First-principles data

crystal	space group	method	electron effective mass m* [m0]
C26H34N4	P-1, #2	r2SCAN+rVV10	2.50